Computed values

Crystal	Case	Theory	Remark	Result
AlCl3 adsorbed on α-cristobalite SiO2(101) with 4.9 single silanols per nm²	coverage 0.61 per nm², intact	r2SCAN+rVV10	this method missed its lab check	adsorption energy referenced to half a gas-phase Al2Cl6 molecule -1.00 eV
clean As-terminated Si(001)-(2×1)	reaction Sb2(g) → Sb2* (adsorption of a growth species), 2.36 nm² supercell	r2SCAN+rVV10	not checked against measurements; includes a rearrangement of the surface	adsorption energy E(surface + adsorbate) − E(surface) − E(free adsorbate) -2.64 eV